DFT results

crystal & symmetry & system & theory & me* [m_e] \\
\hline
ordered In₀.₅Ga₀.₅S₀.₅Se₀.₅ & R3m & two-dimensional crystal, 1L & rSCAN & 0.19 \\